Calculated properties

RuRh8 (I4/mmm), (411) surface; r2SCAN meta-GGA; workfunction 4.9 eV
Li3ScIn4 (R-3m), (11-23) surface; r2SCAN meta-GGA; workfunction 3.8 eV
BaRh2Ga2 (Fddd), (133) surface; r2SCAN meta-GGA; workfunction 3.6 eV
CaGa2 (P63/mmc), (10-12) surface; r2SCAN+rVV10; workfunction 3.3 eV
orthorhombic Zr2Se (1 0 0) (Pnnm); r2SCAN meta-GGA; workfunction 3.8 eV
tetragonal NdNiPt2Si (1 1 0) (P4mm), without spin polarization; r2SCAN meta-GGA; workfunction 3.9 eV
Y5HgTe4 (I4/m), (310) surface; r2SCAN+rVV10; workfunction 3.3 eV
A15 V3Au (2 1 1); r2SCAN meta-GGA; workfunction 4.1 eV
trigonal Tb2NCl2 (0001) (P-3m1); r2SCAN+D4; workfunction 4.4 eV
orthorhombic ZrWMo (1 0 1) (Imma); r2SCAN meta-GGA; workfunction 3.0 eV
zinc-blende GaBi (1 0 0) (F-43m); r2SCAN+rVV10; workfunction 4.3 eV
tetragonal Co2ZnSi (1 1 0) (P4/mmm), without spin polarization; DFT (PBEsol); workfunction 4.9 eV
ScNiSi (Pnma), (201) surface, no spin; r2SCAN meta-GGA; workfunction 3.8 eV
rhombohedral HfZrN2 (10-14) (R-3m); r2SCAN meta-GGA; workfunction 2.1 eV
hexagonal Sm3TiSb5 (21-30) (P6_3/mcm); DFT (PBEsol); workfunction 3.6 eV
C15 LaMg2 (Fd-3m), (211) surface; r2SCAN meta-GGA; workfunction 3.3 eV